MACE-MPA-0 (machine-learned potential) predicts that tetragonal S₅SbTa (space group I4mm) has a volume of 35.5 Å³ per atom. mBJ gives monoclinic rubidium fluorosulfite (space group P2₁/m) (remark: doubtful) a mean electron effective mass of 1.91 electron masses. r2SCAN gives AuTe2I (space group Pmma) (-1.2% biaxial strain in the (001) plane) (remark: doubtful) a density of states within about 0.2 eV of the Fermi level of 0.087 states/eV per atom. rigid-ion Morse (force field) gives orthorhombic Ba₄CaO₁₅Zr₅ (space group Cmmm) (+1% uniaxial strain along [001]) an energy relative to the unstrained cell of 1.549 meV/atom and a uniaxial stress, positive in tension of 3.351 GPa. PBE gives In3BN4 (space group Cmc21) (remark: without LO-TO splitting) a highest zone-center phonon frequency of 706 cm⁻¹. vdW-DF-C09 predicts that trigonal F₆Rb₂Ru (space group P3̄m1) has a net magnetic moment of 0.22 μB per atom. PBE predicts that orthorhombic C₃PbSi₂ (space group Imm2) has a volume of 12.7 Å³ per atom. EAM (force field) predicts that MoSi2-type Au2Al (space group I4/mmm) (at 12 GPa) has a lowest optical phonon at the zone centre (negative if imaginary) of 110.5 cm⁻¹.